Computed values

crystal  symmetry  case  method  remark  result  measured
amorphous InGaZnO4  -  O atom (bonded to 3 In and 1 Ga; 3.11 Å from the defect) at an O vacancy (charge +2; the missing O was bonded to 2 In and 2 Zn; nearest metals Zn at 2.1 Å, In at 2.3 Å, In at 2.4 Å, Zn at 2.6 Å and Ga at 3.2 Å)  DFT-r2SCAN  such values missed their lab check; a learned potential made the glass  ¹⁷O quadrupole coupling C_Q (eQV_zz/h) 2.22 MHz; electric field gradient asymmetry parameter 0.61  -
ZrNiBi  F-43m  -  RPBE + Boltzmann transport with electron-phonon scattering  the same calculation in r2SCAN missed its lab check on Hall coefficients for a constant mean free path  normal Hall coefficient at 295 K (low field, negative for n-type conduction) -1.48 ×10⁻¹⁰ m³/C; 295 K carrier Hall mobility (phonon scattering only) 2.3 cm² V⁻¹ s⁻¹  -
clean W(110) surface  -  reaction BuNH2 → C4H10N* + H* (by C-H scission; BuNH2 = butylamine), lateral cell area: 1.13 nm²  rev-vdW-DF2//r²SCAN+rVV10  not checked against measurements  ΔE, separated reactants → adsorbed products, annealed surface -2.06 eV  -
the aqueous cleavage of the Si-Si bond of Si(SiH3)(OH)F-SiH3 (a cluster model of silicon) by HF  -  3 further explicit waters, etchant at 1 mol/L, associative path  ωB97M-V/SMD//B3LYP-D4  this method missed its lab check  E<sub>elec</sub>(PC) rel. to isolated reactants -155.6 kJ/mol  -
3R-molybdenum disulfide  -  O in an interstitial position (O<sub>i</sub>), atoms exchanged with reservoirs of the pure elements  r²SCAN+rVV10 with HSE06 band edges  a lower state may be missing; not checked against measurements  defect formation energy with E<sub>F</sub> halfway between the VBM and CBM -0.21 eV; ground-state defect charge for E<sub>F</sub> − E<sub>V</sub> = E<sub>g</sub>/2 0.00 e  -
RuAl  Pm-3m  in shear on (112) along [-1-11], other stresses relaxed  DFT-r2SCAN  past the first instability in r2SCAN  strain perpendicular to the slip plane at a shear strain of 24.5% 3.6 %; strain perpendicular to the slip plane at a shear strain of 25.4% 3.8 %; strain perpendicular to the slip plane at a shear strain of 26.2% 4.0 %; strain perpendicular to the slip plane at a shear strain of 28% 4.5 %  -
tetragonal (P42/nmc) HfO2 with La on 6.25% of the cation sites and compensating vacancies on 1.56% of the O sites, with the dopants filling adjacent cation planes in turn, normal to the polar phase's c axis  -  stress-free, Hf30La2O63 cell  r²SCAN+rVV10  the tetragonal cell is distorted, and is tetragonal only on average  unit-cell volume per cation site 33.56 Å^3  -
gas-phase dissociation InMe2(NH3) → InMe2 + NH3  -  -  CCSD(T)//ωB97X-D3(BJ)  not checked against measurements  BDE at 0 K 0.52 eV  -
gaseous ZrCp2(NEt2)2  -  -  PBE0-D3(BJ)  -  total dipole moment 0.31 D; HOMO energy level -5.30 eV; theoretical E<sub>LUMO</sub> − E<sub>HOMO</sub> 4.81 eV; zero-point vibrational energy 1175.1 kJ/mol; standard absolute molar entropy, 298 K 661 J/(mol K); harmonic ν̃ of the most intense IR band 814 1/cm  -
amorphous HfO<sub>2</sub> with 6.7 OH/nm²  -  reaction [C5H7O2]* + HfCp2Me2 → Me* + [C5H7O2]Hf(C5H5)2Me* (HfCp2Me2 = bis(cyclopentadienyl)dimethylhafnium) at a full inhibitor layer of acetylacetone (enol) (bound by Hacac + OH* → C5H7O2* + H2O; 3.3 per nm²), lateral cell area: 1.19 nm²  ωB97M-V//r²SCAN+rVV10  not checked against measurements; a higher saddle may lie on the way; an unconfirmed saddle; one patch of a glass that a learned potential made  transition-state energy relative to the separated reactants 1.01 eV; surface reaction barrier starting from the adsorbed state 1.77 eV  -
second transition state of In-As bond rupture in the wet etching of InAs by aqueous OH⁻ (cluster model In(OH)<sub>2</sub>(H<sub>2</sub>O)-AsH<sub>2</sub>)  -  3 further explicit waters, etchant at 1 mol/L, hydrolysis; at this point: H transfer  B3LYP-D4/C-PCM  -  In(central)–As(leaving) bond length 4.059 angstrom; imaginary-mode frequency ν<sub>i</sub> (magnitude) 1264 1/cm  -
clean Pt(111) surface  -  ethanol adsorbed, lateral cell area: 1.07 nm²  RPBE//r²SCAN+rVV10  not checked against measurements; its electronic state is in doubt  molecular adsorption energy (negative if bound) 0.17 eV  -
bcc W(110) / C11b MoSi2(110) junction  -  lower crystal first, 10:4 ratio of surface cells, max. strain 0.6%, 4° between close-packed directions of adjacent crystals  DFT-r2SCAN  an idealized interface  interface interlayer spacing, W below, MoSi<sub>2</sub> above 2.31 angstrom; nearest-neighbour W–Si distance from the lower W to the upper MoSi<sub>2</sub> 2.60 angstrom; nearest-neighbour W–Mo distance from the lower W to the upper MoSi<sub>2</sub> 2.73 angstrom  -
heavily Ti-doped ZnO (P6₃mc) at a doping level of 8.8×10²⁰ cm⁻³ (2.08% of Zn replaced)  -  neutral dopants arranged periodically, fixed undoped r2SCAN cell, without spin-orbit interaction  TASK on r²SCAN geometries  the same calculation in HSE06 missed its lab check  theoretical doped-minus-undoped band gap difference using the host-like band edges -0.037 eV  -
beta-silicon nitride  -  Al–O defect pair (Al<sub>Si</sub>–O<sub>N</sub>), net charge 0, on the nitrogen lattice site with 3 N–Si bonds of 1.73 Å  DFT-r2SCAN  such values missed their lab check  initial-state N 1s BE shift vs. the perfect crystal (avg. of 2 atoms, 3.1 Å from defect center) 0.24 eV; initial-state N 1s BE shift vs. the perfect crystal (avg. of 2 atoms, 3.4 Å from defect center) 0.26 eV; N 1s XPS binding energy shift from the pristine host (initial-state approximation, one atom 3.6 Å away from the defect center) 0.24 eV  -
unsupported 6-cation-layer ZrO<sub>2</sub> (010) slab cleaved from the monoclinic P21/c phase  -  ε<sub>xx</sub> = ε<sub>yy</sub> = -3%, clean slab  one-shot HSE06 on r²SCAN+rVV10 orbitals and geometries  not checked against measurements; the k-mesh can miss a band edge  IP (average of both sides) 9.07 eV; average electron affinity (EA) of the top and bottom surfaces 3.90 eV; theoretical band gap (counting any surface states) 5.17 eV  -
bare rutile SnO<sub>2</sub>(110) slab  -  etch step CHF3(g) → CF2 (near the surface, with no covalent bond to it) + F (on 1 Sn) + H (on 1 O) (CHF3 breaking its C-F bond), periodic slab with a lateral area of 1.29 nm²  HSE06-D3(BJ)//r²SCAN+rVV10  not checked against measurements; sensitive to the slab's thickness  reactant adsorption energy (negative if bound) -0.61 eV  -
the reaction SiCl4* → SiCl3* + Cl* on Cu(111)  -  -  RPBE//rev-vdW-DF2  the reactant is unbound in this method, so this means little  forward activation barrier from the adsorbed reactant 1.31 eV  -
hexagonal wurtzite GaN having Be on 6.25% of its cation sites and compensating vacancies on 2.08% of its N sites  -  stress-free, one Ga<sub>45</sub>Be<sub>3</sub>N<sub>47</sub> SQS, most favourable unconstrained ferroelectric reversal path identified in a cell of 48 f.u.  r²SCAN+rVV10  -  cell volume per cation at the saddle point 22.86 Å^3; c/a ratio at the transition state 1.652; theoretical band gap (at the transition state) 1.10 eV  -
amorphous gallium-zinc oxide (1:2 Ga:Zn)  -  Ga atom (neighbours O at 1.78, 1.86 and 1.87 Å; nearest metal Ga at 2.88 Å; 1.71 Å from the defect) with the most spin in its sphere at an O vacancy (charge +1; the missing O was bonded to 2 Ga and 1 Zn; nearest metals Ga at 1.7 Å, Ga at 1.7 Å, Zn at 2.2 Å, Zn at 2.7 Å and Zn at 3.6 Å)  LAK on r²SCAN geometries  not checked against measurements; a learned potential made the glass; the isotropic part lacks core polarization; this form is never the stable one in HSE06  isotropic average Tr(A)/3 of the ⁶⁹Ga hyperfine tensor 842 MHz; ⁶⁹Ga principal hyperfine coupling (smallest in magnitude) 780 MHz; intermediate-magnitude principal component of the gallium-69 hyperfine interaction 784 MHz; largest-magnitude principal value of the ⁶⁹Ga hyperfine tensor 961 MHz  -
amorphous Ga-Zn oxide (Ga:Zn = 2:1)  -  H atom (neighbours Zn at 1.75 Å (which has 3 O), Ga at 1.76 Å (3 O); nearest O at 2.45 and 2.50 Å) at an O vacancy holding one H (charge -1; as H on metal; the missing O was bonded to 2 Ga and 2 Zn; nearest metals Ga at 1.1 Å, Ga at 1.7 Å, Zn at 2.5 Å, Ga at 3.2 Å and Zn at 3.4 Å)  DFT-r2SCAN  such values missed their lab check, which had only other elements; a learned potential made the glass; metals trap two of the electrons, and in HSE06 such forms are almost never as stable as charge +1; includes a lasting rearrangement of the glass  ²H QCC (C_Q) 0.049 MHz; electric field gradient asymmetry parameter 0.58  -
amorphous SiO2 with 4.1 OH per nm²  -  reaction O-H* + Ru(chd)(CO)3 → O-Ru(CO)3(chd·H)* (Ru(chd)(CO)3 = tricarbonyl(1,3-cyclohexadiene)ruthenium) at a full inhibitor layer of trimethoxy(propyl)silane (bound by Si(nPr)(OMe)3 + H* → SiC5H13O2* + CH4O; 2.8 per nm²), 1.45 nm² cell, gas at 10 Pa  transition-state theory on r²SCAN+rVV10  not checked against measurements; from a constrained structure, not a true saddle; one patch of a glass that a learned potential made; the slab has a lower form; with estimated vibrations  log10(A / s⁻¹) for the reaction from the adsorbed state at 250 °C 12.5; log10 of the surface reaction rate constant relative to the adsorbed state, k in s⁻¹, T = 250 °C -41.8  -
the reaction Al(N(CH3)3)* → Al* + N(CH3)3* on Al-terminated γ-TiAl(110)  -  -  RPBE//rev-vdW-DF2  may include the slab's own magnetism  forward activation barrier from the adsorbed reactant 0.67 eV  -
alpha-cobalt  -  substitutional Mg impurity (Mg<sub>Co</sub>)  RPBE  this method missed its lab check  P<sub>min</sub>, lowest principal value of the elastic dipole tensor P<sub>ij</sub> (P > 0 for expansion) 5.9 eV; intermediate principal elastic dipole component (sign convention: positive = expansive) 5.9 eV; largest principal value of the elastic dipole tensor (positive for lattice expansion) 7.0 eV  -
Ru(0001) with one fcc-bound H atom per top-layer Ru atom  -  surface Ru atom (bonded to 2 H and 9 Ru, and to N of the adsorbate; 0.1 Å above the adsorbate-free surface's top heavy atom; one of 2 alike) beside reacted NH (turned into NH2 (with H from the slab, on Ru)), at a coverage of 0.99/nm²  RPBE ΔSCF on r²SCAN+rVV10 geometries  other products may be lower  Ru 3d5/2 core-electron binding energy (CEBE) from E<sub>F</sub> on a scale anchored to one measured line 280.04 eV; Ru 3d5/2 CLS relative to the substrate component 0.05 eV  -
gas-phase dissociation Ge(OH)(acac)⁻ → Ge(OH)⁻ + acac  -  acac: acetylacetonato  ωB97M-V//ωB97X-D3(BJ)  not checked against measurements  dissociation energy (T = 0 K) 4.12 eV  -
the gas-phase dissociation tBu⁺ → CMe2 + CH3⁺  -  parent molecule: tert-butyl radical  ωB97M-V//ωB97X-D3(BJ)  not checked against measurements; a ground state's spin is unsure  dissociation energy (T = 0 K) 7.07 eV  -
amorphous indium-zinc oxide (1:1 In:Zn)  -  Zn atom (neighbours O at 1.92, 1.97, 2.00 and 2.12 Å; H at 1.76 Å; nearest metal Zn at 2.88 Å; 1.76 Å from the defect) at interstitial H (charge 0; as H on metal; nearest metals Zn at 1.8 Å, Zn at 1.8 Å, In at 3.6 Å, In at 3.6 Å and Zn at 3.6 Å)  DFT-r2SCAN  a learned potential made the glass; this form is never the stable one in HSE06  s-projected atomic spin population (PAW sphere) -0.013 electrons; p-electron spin moment of the atom within its PAW sphere 0.001 electrons; d-orbital spin population in the atom's PAW sphere 0.084 electrons  -
amorphous In-Ga-Zn oxide (In:Ga:Zn = 1:3:2)  -  96 O atoms, defect-free, quenched sample 4  DFT-r2SCAN  such values missed their lab check; a learned potential made the glass  all-site mean magnitude of C_Q (e²qQ/h) for ¹⁷O 4.43 MHz; magnitude of the ¹⁷O quadrupole coupling constant C_Q averaged over the 69 atoms with 3 metal nearest neighbors 5.11 MHz; magnitude of the ¹⁷O quadrupole coupling constant C_Q averaged over the 27 atoms with 4 metal nearest neighbors 2.67 MHz  -
amorphous indium-zinc oxide (1:3 In:Zn)  -  Zn atom (bonded to 4 O; 3.92 Å from the defect) at interstitial H (charge -1; as H on metal; nearest metals Zn at 1.7 Å, Zn at 1.7 Å, Zn at 2.5 Å, Zn at 2.7 Å and Zn at 2.8 Å)  DFT-r2SCAN  not checked against measurements; a learned potential made the glass; usually not the lowest form at this charge; without the cell's charged background, about 0.2 eV higher per unit of positive charge; with the core hole its sign may differ  initial-state Zn 1s core-level shift (CLS) from the mean Zn binding energy in the defect-free film -0.14 eV; Zn 1s binding energy shift in the initial-state approximation, relative to the same atom without the defect -0.04 eV  -
amorphous In-Ga-Zn oxide (In:Ga:Zn = 2:1:2)  -  Ga atom (bonded to 4 O; 3.71 Å from the defect) at an O vacancy holding one H (charge +1; as H on metal; the missing O was bonded to 2 In, 1 Ga and 1 Zn; nearest metals Zn at 1.9 Å, In at 2.2 Å, Ga at 2.4 Å, In at 2.6 Å and Zn at 3.1 Å)  DFT-r2SCAN  not checked against measurements; a learned potential made the glass; without the cell's charged background, about 0.2 eV higher per unit of positive charge; with the core hole its sign may differ  initial-state Ga 1s core-level shift (CLS) from the mean Ga binding energy in the defect-free film -0.02 eV; Ga 1s binding energy shift in the initial-state approximation, relative to the same atom without the defect 0.00 eV  -
Mo (molybdenum)  Im-3m, no. 229  (320) facet, vicinal to (110), no surface reconstruction  DFT-PBEsol  not checked against measurements  work function φ 4.39 eV  Mo (Im-3m): work function = 4.5 eV (polycrystal, Kelvin probe)